DFT results

At the LAK on r2SCAN geometries level, a Zn atom (bonded to 5 O; 2.84 Å from the defect) at interstitial H (charge -1; as H on metal; nearest metals Zn at 1.6 Å, In at 2.1 Å, Zn at 2.8 Å, In at 3.0 Å and Ga at 3.3 Å) in amorphous InGaZnO4 (remark: such values missed their lab check; a learned potential made the glass; usually not the lowest form at this charge) shows a quadrupole coupling C_Q of ⁶⁷Zn of 21.4 MHz.